First-principles data

Crystal & Symmetry & Theory & Result \\
\hline
TlLaSiS4 & P21 & r2SCAN+rVV10 & nearest-neighbour Si–S distance 2.10 Å; nearest-neighbour La–S distance 2.89 Å; nearest-neighbour Tl–S distance 3.25 Å \\
C13H14AgF3N2O5S & P-1 & r2SCAN+rVV10 & nearest-neighbour C–H distance 1.08 Å; nearest-neighbour C–F distance 1.34 Å; nearest-neighbour C–N distance 1.34 Å; nearest-neighbour C–O distance 1.34 Å; nearest-neighbour O–S distance 1.45 Å; nearest-neighbour Ag–N distance 2.14 Å \\
Hf6IrAl2 & P-62m & r2SCAN & nearest-neighbour Hf–Ir distance 2.66 Å; nearest-neighbour Hf–Al distance 2.94 Å \\
LiTlPo & P4/nmm & r2SCAN+rVV10 & nearest-neighbour Li–Po distance 2.92 Å; nearest-neighbour Tl–Po distance 3.39 Å \\
La3Pd3Au & C2/m & r2SCAN & nearest-neighbour Pd–Au distance 2.74 Å; first-neighbor distance r(Pd–Pd) 2.79 Å; nearest-neighbour La–Pd distance 3.02 Å \\
Y3Co2Sn4 & C2/m & r2SCAN & nearest-neighbour Co–Sn distance 2.56 Å; nearest-neighbour Y–Co distance 2.92 Å; nearest-neighbour Y–Sn distance 3.12 Å \\
K4CuNi3F12 & Im-3m & r2SCAN+U & nearest-neighbour Ni–F distance 2.00 Å; nearest-neighbour Cu–F distance 2.01 Å; nearest-neighbour K–F distance 2.84 Å \\
MgNiIn & Pnma & r2SCAN & nearest-neighbour Ni–In distance 2.55 Å; nearest-neighbour Mg–Ni distance 2.61 Å \\